When a free-standing (110) film of 8 cation layers cut from monoclinic (P21/c) ZrO2 (with 3 × (O added as a peroxide) on each face per 39 Å² cell) is calculated with r2SCAN+rVV10 (remark: not checked against measurements), the mean bond length of peroxide O bound to 3 cations (at the surface) is 2.27 Å and the mean Bader charge of peroxide O bound to 3 cations (at the surface) is -0.75 e. We ran r2SCAN-D4//ωB97X-D3(BJ) on the gas-phase dissociation SiCpMe3 → SiCpMe2 + CH3 (remark: not checked against measurements) and found that its BDE(0 K) is 3.60 eV. When the (0001) intrinsic stacking fault with ...ABABCBCB... stacking in CdS (space group No. 186) (under 2% compressive biaxial strain in the plane, repeated every 52 Å) is calculated with HSE06 on r2SCAN geometries (remark: not checked against measurements), the calculated narrowing of the energy gap Eg is 0.006 eV, the ΔE_VBM (E_VBM minus that of the perfect crystal) is 0.001 eV, the conduction-band-edge shift with respect to the defect-free crystal, ΔE_CBM is -0.005 eV and the calculated Eg without the fault is 2.153 eV. We ran PBEsol on HSE06 geometries on a F atom occupying an O lattice site next to a Ga vacancy in β-Ga₂O₃ (space group No. 12) (charge 0, spin 1, on the Ga site with 4 O at a mean 1.84 Å and the O site with 3 Ga at a mean 1.91 Å, about C1 symmetry, nucleus: O with 3 Ga at 1.86 to 2.01 Å, 4.91 Å from the atom with the most spin) and found that its isotropic hyperfine parameter a for ¹⁷O is -16.4 MHz, its anisotropic ¹⁷O hyperfine coupling constant b (A∥ = a + 2b) is -34.2 MHz and its ∫(ρ↑ − ρ↓) dV over the atom's Voronoi cell is 0.437 electrons. We ran ωB97M-V/C-PCM//B3LYP-D4 on the aqueous cleavage of the Si-N bond of Si(SiH3)(NH2)2-NHSiH3 (a cluster model of silicon-rich nitride) by HF2⁻ (3 further explicit waters, etchant at 1 mol/L, an alternative to the lowest path found, associative path) (remark: this method missed its lab check; ωB97M-V's Si-N barriers are far below those from measured etch rates) and found that its maximum Gibbs energy rise from the reactants or any minimum to a later transition state at 25 °C is 79.8 kJ/mol. We ran r2SCAN+rVV10 on monoclinic P21/c HfO₂ (clamped to the polar phase's (001) plane at 0% biaxial strain, in its own lowest orientation) (remark: not checked against measurements) and found that its shortest pseudocubic lattice parameter is 5.019 Å, its intermediate pseudocubic lattice constant is 5.231 Å and its maximum pseudocubic lattice parameter is 5.243 Å. We ran PBEsol on rescaled r2SCAN geometries on Cu (space group Fm-3m) (remark: not checked against measurements) and found that its bulk ballistic conductance per unit area along [100] at 300 K is 1.12 ×10¹⁵ S/m². We ran ωB97M-V//ωB97X-D3(BJ) on the gas-phase dissociative ionization e⁻ + Fe(CO)4(NCMe) → Fe(CO)4⁺ + MeCN + 2 e⁻ (NCMe: acetonitrile) (remark: not checked against measurements; far from the other functionals; the double hybrid and the other functionals disagree; a ground state's spin is unsure) and found that its 0 K thermochemical threshold energy is 7.81 eV.